First-principles data

| Compound | Space group | System | Theory | Remark | Result |
|---|---|---|---|---|---|
| AlBr2I(a) → AlBrI(a) + Br(a) on the Al-terminated (110) face of Al3Ta | - | - | rev-vdW-DF2 | this method puts whole depositions too far uphill | Δ_rE for separately adsorbed species 0.34 eV |
| low-density amorphous structure of InGaZnO4 at 5.53 grams per cubic centimetre | - | In atom (bonded to 4 O; to 5 O without the defect; 3.69 Å from the defect) at interstitial H (charge +1; as a hydroxyl; nearest metals Zn at 2.4 Å, In at 2.6 Å, In at 2.7 Å, Ga at 2.9 Å and In at 3.4 Å) | r²SCAN | not checked against measurements; a learned potential made the glass; includes a lasting rearrangement of the glass; without the cell's charged background, about 0.2 eV higher per unit of positive charge; with the core hole its sign may differ | In 1s binding energy shift in the initial-state approximation, relative to the In mean in the pristine film 0.18 eV; defect-induced initial-state shift in the In 1s binding energy of the same atom 0.10 eV |
| gaseous S(O)H2⁻ | - | doublet, in loosely held pieces, anion of: dihydridooxosulfur | ωB97X-D3(BJ) | - | S–O separation 3.121 angstrom; minimum internuclear distance r_min(S–H) 1.342 angstrom |
| vacancy-compensated La-doped Pca2₁ Hf0.5Zr0.5O2, La on 6.25% of cation sites and vacancies on 1.56% of O sites | - | (111) film at +2% biaxial strain, one quasi-random Hf15Zr15La2O63 cell, uniform polarization reversal through the tetragonal structure | r²SCAN | not checked against measurements; the tetragonal structure is distorted | energy barrier for polarization reversal 39.3 meV per formula unit; ΔE between final and initial polarization states, E_final − E_initial, with dopants kept on their original sites 31.8 meV per formula unit; spontaneous polarization P_s (half the switched charge along c) 39.1 μC/cm² |
| loss of Br⁻ from CH2Br on gas-phase electron attachment to leave neutral CH2 | - | - | r2SCAN-D4//ωB97X-D3(BJ) | not checked against measurements | thermodynamic threshold (T = 0 K) 0.07 eV |
| elementary step C2H5* + O* → C2H4* + OH* on Ir(111) | - | - | RPBE//rev-vdW-DF2 | - | activation energy relative to the separately adsorbed reactants 1.38 eV |
| LaPdSn | P-62m, hexagonal | r2SCAN structure | LAK + Boltzmann transport with a constant mean free path | not checked against measurements | three-axis average of the transverse orbital MR at a field-mean free path product of 100 T nm 1.1 %; three-axis average of the transverse orbital MR at a field-mean free path product of 1000 T nm 59 %; three-axis-averaged longitudinal orbital magnetoresistance at Bλ = 100 T·nm 0.12 %; three-axis-averaged longitudinal orbital magnetoresistance at Bλ = 1000 T·nm 2.3 % |
| isolated Mn atom on a suspended pristine 1T-HfS2 monolayer | - | at the transition state for passing through | r2SCAN+rVV10 | - | energy penalty for distorting the sheet 3.27 eV |
| Hf(OEt)4 adsorbed on Mo(110), with half a layer of O in threefold hollows (2×1) | - | coverage 0.55 per nm², intact | vdW-DF2 | - | shortest adsorbate–surface Hf–O distance 2.25 angstrom |
| WGe2 | Pnma, orthorhombic | r2SCAN structure, axes b < a < c | r2SCAN with spin–orbit coupling | - | areal ballistic conductance for transport normal to the (001) plane 0.0838 ×10¹⁵ S/m²; areal ballistic conductance for transport normal to the (100) plane 0.0712 ×10¹⁵ S/m²; areal ballistic conductance for transport normal to the (010) plane 0.100 ×10¹⁵ S/m²; areal ballistic conductance for transport normal to the (110) plane 0.0958 ×10¹⁵ S/m²; areal ballistic conductance for transport normal to the (101) plane 0.0826 ×10¹⁵ S/m²; areal ballistic conductance for transport normal to the (011) plane 0.100 ×10¹⁵ S/m² |
| near-interfacial H_i defect in an a-Al2O3/a-SiO2 stack | - | 0.3 Å into the amorphous SiO2 from interface 2, bonded to 1 O at charge +1, bonded to 1 Al at charge -1 | HSE06 | one site in one model; a lower state of another sort isn't counted; the H stays a proton, with its electrons on the stack's own atoms; its depth differs with its charge; this method missed its lab check | U_eff = E(q+1) + E(q−1) − 2E(q) at q = 0 -2.73 eV |
| amorphous In-Ga-Zn oxide (In:Ga:Zn = 4:2:3) | - | O atom (neighbours Ga at 1.94 Å (which has 5 O), Ga at 2.00 Å (5 O), In at 2.18 Å (5 O), In at 2.22 Å (6 O)), defect-free, quenched sample 1, 1 eV broadening, energy scale calibrated to ZnO's measured peak | r2SCAN with half a core hole | not checked against measurements; a learned potential made the glass | O K-edge absorption cross section at the 1st of 4 peaks 0.84 Mb; σ_abs at O K-edge peak 2 of 4 0.95 Mb; σ_peak (O K-edge XAS, peak 3 of 4) 1.08 Mb; O K-edge NEXAFS peak height (absolute cross section, 4th of 4 peaks) 0.43 Mb |